First-principles data

Formula  Symmetry  Case  Method  Remark  Result  expt.
Hf5Rh4Zn  P4/mmm  (101) surface, 12.9 Å film  PBEsol  -  N(E) within ~0.2 eV of EF 0.751 states/eV per atom  -
Hf₆Al₂N (hafnium aluminum nitride)  Fm3̄m, #225  (111) surface, film 10.0 angstroms in thickness  r²SCAN  -  mean nearest-neighbour distance 2.396 angstrom; distance between the top and bottom atomic planes of the slab 7.602 angstrom; min. internuclear distance 2.172 angstrom  -
Zr₁₃Re₂Te₁₂ (zirconium rhenium telluride)  Cm, #8  pair in the far arrangement  r2SCAN+D3(BJ)-ATM+SOC  doubtful: it includes the strain energy of another functional's geometry  E_int of the pair (< 0 for attraction) 1.102 eV  -
Ag₂Al₂S₃Te  C2, #5  -  DD-r2SCANH  -  calculated max. energy gap near EF 3.096 eV; calculated E_gap (HOMO-LUMO) 3.096 eV  -
Li₂PtO₃ (lithium platinum oxide)  C2/m, #12  (010) surface, film 4.5 angstroms in thickness  HISS  doubtful: the run may have ended in a false, metastable or unconverged electronic or spin state  vacuum work function 5.37 eV  -
HfGe2  C2/c  -  r²SCAN  -  N(E) within ~0.4 eV of EF 0.269 states/eV per atom  -
MgV₂P₂O₁₀  C2/m, #12  chromium atom occupying a vanadium lattice site, substitution level 1/6  BEEF-vdW  doubtful  calculated max. energy gap near EF 0.868 eV  -
Ta-W compound TaW  Fd3̄m, #227  (311) surface, film 7.7 angstroms in thickness  PBEsol  -  N(E) within ~0.2 eV of EF 1.006 states/eV per atom  -
GdCo2B2  I4/mmm  (100) surface, 8.8 Å film  r²SCAN  doubtful  N(E) within ~0.2 eV of EF 0.455 states/eV per atom; near-EF spin polarization -4.29 %; maximum spin magnetic moment on a single atom 7.202 Bohr magnetons  -
AgAuO₃ (silver gold oxide)  Cc, #9  -  SevenNet-l3i5 (machine-learned potential)  -  volume 13.8 Å³/atom  -
Au-Ag-In compound Au₆AgIn₂  -  (100) thin film, approximately 9 Å thick, with Sn on the outermost In sites  HSE06  -  vacuum work function 4.45 eV  -
YAl  -  (001) film, about 11 Å thick, with Ga for the outermost Al  HSE06  -  calculated band-gap energy 0.00 eV  -
BiTaO4  P-1  Rh substituting for Ta (site 1 of 2), 1 in 4  HSE06  doubtful: it includes the strain energy of another functional's geometry  substitution energy E_sub 9.53 eV  -
Sc2Pd3Al  P-3m1  Cd substituting for Al, 1 in 8  GAM  doubtful: it includes the strain energy of another functional's geometry  substitution energy E_sub 0.67 eV  -
Ca-Hg-Sn compound CaHgSn  P6₃mc, #186  (101̄0) surface, film 4.2 angstroms in thickness  LDA  -  vacuum work function 3.86 eV  -
Ti₂CrCN₂  Immm, #71  neutral nitrogen self-interstitial, 30 atoms per supercell  r²SCAN  -  largest host-atom relaxation distance 0.531 angstrom  -
SrTiO3  R-3  (10-11) surface, 13.3 Å film  HSE06  -  calculated Eg (direct) 4.765 eV  bulk SrTiO3 (cubic perovskite, Pm-3m): smallest direct gap 3.75 eV
LaNiAs₂ (lanthanum nickel arsenide)  P4/nmm, #129  (100) surface, film 7.9 angstroms in thickness  PBEsol  -  vacuum work function 3.60 eV  -
PuI₃ (plutonium iodide)  Cmcm, #63  -  rVV10  -  ΔEf -1.59 eV atom⁻¹  formation enthalpy -130 kcal/mol, or -1.41 eV/atom (298 K)
YCo2Si2  I4/mmm  Fe substituting for Co, 25% Fe  r²SCAN  -  a-axis lattice constant 3.880 angstrom; cell parameter along the c axis 9.635 angstrom; average nearest-neighbor distance at the 4-coordinate dopant site 2.238 angstrom; volume change per atom 0.482 %  -
C-type Y₂O₃  -  vanadium atom occupying an yttrium lattice site (site 1 of 2), substitution level 1/16  PBEsol  -  substitution energy E_sub 4.48 eV  -
Bi₃PS₃(010) surface  P2₁/m, #11  film 4.1 angstroms in thickness  HSE06  doubtful: it includes the strain energy of another functional's geometry  surface energy σ 0.17 J/m²  -
Nb₂CuCS₂  P3m1, #156  tungsten atom occupying a niobium lattice site (3-fold site), substitution level 1/8  BEEF-vdW  -  N(E) within ~0.4 eV of EF 0.287 states/eV per atom  -
Sr₄OCl₆  P6₃mc, #186  lead atom occupying a strontium lattice site (10-fold site), substitution level 1/16  PET-OMat-S (machine-learned potential)  -  substitution energy E_sub 3.75 eV  -